First-principles data

Calculations on rhombohedral Rb3Bi2Br9 (R3, #146) with r²SCAN+rVV10 yield an E_f of -1.32 eV per atom.
With r²SCANh, we obtain for Li2MgHfO4 (I-4m2) an E_f of -3.00 eV per atom.
Calculations on monoclinic Se6Br4 (C2/m, #12) with r²SCAN+D4 yield an E_f of 0.02 eV per atom.
Calculations on Cs2Sc5SbS10 (Pm) with r²SCAN+rVV10 yield an E_f of -1.90 eV per atom.
With r²SCAN, we obtain for orthorhombic SrSm2BeO5 (Ama2, #40) an E_f of -3.37 eV per atom.
Calculations on cubic LiMgNiH6 (F-43m, #216) with r²SCAN yield an E_f of -0.20 eV per atom.
Calculations on triclinic Sr3(VO)2(AsO4)4 (P1, #1) with r²SCAN+U yield an E_f of -2.19 eV per atom.
With PBE, we obtain for rutile-type ruthenium oxide an E_f of -1.02 eV per atom. In the lab, RuO2 (P42/mnm) shows a formation enthalpy of -1.054 eV/atom (tetragonal, 298 K).
Calculations on WCuB (Cmcm) with PBE yield an E_f of -0.09 eV per atom.
With r²SCAN+rVV10, we obtain for tetragonal LiBaPdSi2 (P4/nmm, #129) an E_f of -0.54 eV per atom.
With rev-vdW-DF2, we obtain for rhombohedral TaTe2 (tantalum ditelluride) (R3m, #160) an E_f of -0.31 eV per atom.
Calculations on hexagonal Na3Nb4O8 (P-6m2, #187) with r²SCAN yield an E_f of -2.52 eV per atom.
With r²SCAN+rVV10, we obtain for hexagonal Bi2ScU3Te3 (P63/mcm, #193) an E_f of -0.84 eV per atom.
With r²SCAN, we obtain for tetragonal SrLaCuO4 (I4mm, #107) (without spin polarization) an E_f of -2.47 eV per atom.
Calculations on cubic Cs2MnF6 (cesium hexafluoromanganate(IV)) (Fm-3m, #225) with PBE yield an E_f of -2.73 eV per atom.
Calculations on orthorhombic CsLaMnSe3 (Cmcm, #63) with r²SCAN+rVV10 yield an E_f of -1.72 eV per atom.
With r²SCAN, we obtain for hexagonal Li5Pd (P6322, #182) an E_f of -0.16 eV per atom.
With r²SCAN, we obtain for orthorhombic K4CuFeS4 (I222, #23) an E_f of -1.10 eV per atom.
With r²SCAN+rVV10, we obtain for orthorhombic KPtTe (Pmma, #51) an E_f of -0.56 eV per atom.
Calculations on monoclinic Mg2NbN3 (C2/c, #15) with r²SCAN yield an E_f of -1.24 eV per atom.
Calculations on hexagonal NaAu2 (P63/mmc, #194) with r²SCAN yield an E_f of -0.36 eV per atom.
With r²SCAN, we obtain for rhombohedral ScMgNiSb2 (R3m, #160) an E_f of -0.67 eV per atom.
With r²SCAN+rVV10, we obtain for orthorhombic Tl2PbO2 (Pnma, #62) an E_f of -0.88 eV per atom.
With r²SCAN+D3, we obtain for CaGa2Se4 (Cc) an E_f of -1.14 eV per atom.
With r²SCAN, we obtain for Na9PdO5 (R3m) an E_f of -1.18 eV per atom.
Calculations on trigonal Hg2S (P3121, #152) with HSE06+D3 yield an E_f of -0.12 eV per atom.
With r²SCAN, we obtain for cubic Mg7PdPb4 (P-43m, #215) an E_f of -0.11 eV per atom.
With r²SCAN+rVV10, we obtain for orthorhombic KMn3AsSe2 (Immm, #71) an E_f of -0.88 eV per atom.
With r²SCAN, we obtain for tetragonal LiAlS2 (lithium aluminum disulfide) (P41212, #92) an E_f of -1.45 eV per atom.
Calculations on tetragonal Bi3O4I (P4/mmm, #123) with r²SCAN+D4 yield an E_f of -1.26 eV per atom.
With r²SCAN+rVV10, we obtain for BeP2O4F4 (I-4) an E_f of -2.74 eV per atom.
With r²SCAN+rVV10, we obtain for TlBiSe2 (R3m) an E_f of -0.49 eV per atom.